reactant complex (RC) of the protolysis BCl$_{3}$(g) + HCOOH(g) → BCl$_{2}$OCHO(g) + HCl(g), in the singlet electronic state; ωB97X-D3(BJ); entropy at 298 K and 1 bar relative to the separated reactants -163.3 J/(mol K); total Hirshfeld charge on the first reactant's atoms -0.33 e